clean ruthenium (0001) surface, reaction HfCp2Me2 → Hf(C5H5)Me2* + C5H5* (HfCp2Me2 = bis(cyclopentadienyl)dimethylhafnium) at a full inhibitor layer of butanethiol (bound by BuSH → C4H9S* + ½ H2; 5.7 per nm²), 1.57 nm² of surface per supercell by rev-vdW-DF2//r2SCAN+rVV10 (remark: not checked against measurements; a surface atom is drawn up, over an unknown barrier; from a constrained structure, not a true saddle) => energy of the transition state with respect to the separated reactants 6.39 eV, energy barrier with respect to the adsorbed state 6.87 eV
clean copper (110) surface, reaction Ru(tmm)(CO)3 → C7H5O3Ru* + H* (by C-H scission; Ru(tmm)(CO)3 = tricarbonyl(trimethylenemethane)ruthenium), in-plane cell area 1.08 nm², pressure of the gas 10 Pa by transition-state theory on optB88-vdW//r2SCAN+rVV10 (remark: r2SCAN+rVV10 missed its lab check on sticking probabilities; a higher saddle may lie on the way; with estimated vibrations) => log10 of the backward rate constant (s⁻¹) at 250 °C 9.1, log10 of the reactive uptake coefficient at 250 °C 0.0
SiO$_2$(101) (α-cristobalite, OCH$_3$ coverage 4.9 nm⁻²), reaction OMe* + MoOCl4 → MoOCl4(OMe)* (bound by one of its O in the place of that OMe), 1.63 nm² of surface per supercell by ωB97M-V//r2SCAN+rVV10 (remark: not checked against measurements) => reaction energy before product desorption, relative to the separated reactants -0.16 eV
amorphous HfO2 with 6.7 OH per nm², reaction HfCl4 → HfCl3* + Cl* at a full inhibitor layer of hexafluoroacetylacetone (enol) (bound by Hhfac + OH* → C5HO2F6* + H2O; 2.5 per nm²), less one molecule per cell,, 1.19 nm² cell, gas at 10 Pa by transition-state theory on ωB97M-V//r2SCAN+rVV10 (remark: not checked against measurements; one patch of a glass that a learned potential made; the reference layer relaxed to a lower form; with estimated vibrations) => activation energy of the reaction from the adsorbed state, from the local Arrhenius slope at 250 °C 0.52 eV, log10(k/s⁻¹) from the adsorbed state at 250 °C 7.0, log10 of the backward rate constant (s⁻¹) at 250 °C 4.3, log₁₀ of the forward reaction rate per surface site (s⁻¹) at 250 °C, back reaction ignored 4.1
bare TiN(100), MoCl5 adsorbed on a full inhibitor layer of imidazole (bound by imidazole → C3H3N2* + ½ H2; 3.9 per nm²), less one molecule per cell,, 1.78 nm² cell, gas at 10 Pa by transition-state theory on optB88-vdW//r2SCAN+rVV10 (remark: not checked against measurements; the inhibitors move aside, over an unknown barrier; with estimated vibrations) => log10 of the equilibrium fractional coverage of the molecular (non-dissociated) precursor state at 400 °C, ignoring its reactions 0.0
bare W(110), reaction SiH2I2 → SiH2I* + I* at a full inhibitor layer of aniline (bound by aniline → C6H6N* + ½ H2; 2.7 per nm²), less one molecule per cell,, 1.48 nm² cell, gas at 10 Pa by transition-state theory on optB88-vdW//r2SCAN+rVV10 (remark: not checked against measurements; an upper limit; its electronic state is in doubt; with estimated vibrations) => log10 of the site-normalized net reaction rate in s⁻¹ at 250 °C, with competing channels neglected 4.1, log10 of the site-normalized net reaction rate in s⁻¹ at 400 °C, with competing channels neglected 4.1, log10 of the site-normalized net reaction rate in s⁻¹ at 550 °C, with competing channels neglected 4.0
OH-terminated 4H-SiC(0001) (one OH per surface Si atom), reaction Mo(PhEt)2 → Mo(PhEt)* + PhEt (Mo(PhEt)2 = bis(ethylbenzene)molybdenum), 0.98 nm² of surface per supercell by rev-vdW-DF2//r2SCAN+rVV10 (remark: r2SCAN+rVV10 missed its lab check on barriers; a lower path may exist; crowded by its periodic images; on the hexagonally stacked one of this polytype's two terraces; the path was followed in a higher electronic state; the saddle covers only part of the step; the saddle may be that of another motion) => energy of the transition state with respect to the separated reactants 1.55 eV